Computed values

hexagonal lanthana, oxygen–yttrium complex (O_i–Y_La), charge -1, spin 1/2, about Cs symmetry, nucleus: La with 7 O at 2.28 to 2.77 Å, 4.65 Å from the atom with the most spin by HSE06 (remark: this charge is never the stable one; the isotropic part lacks core polarization) → smallest-magnitude principal value of the ¹³⁹La hyperfine tensor 10.3 MHz, principal ¹³⁹La hyperfine coupling of second-largest magnitude 10.3 MHz, largest-magnitude principal value of the ¹³⁹La hyperfine tensor 14.5 MHz